Computed values

Sn6SiGe3 [Imm2], at 1 GPa by r2SCAN meta-GGA → lattice constant a 4.329 Å, lattice constant b 4.356 Å, lattice constant c 30.96 Å, density 5.452 g/cm³, mean distance to the nearest neighbour 2.619 Å, shortest distance from Si to its first shell of neighbours 2.508 Å
Ga4Al3P2As5 [R3m] by r2SCAN meta-GGA → lattice constant a 3.969 Å, lattice constant c 68.03 Å, density 4.274 g/cm³, mean distance to the nearest neighbour 2.418 Å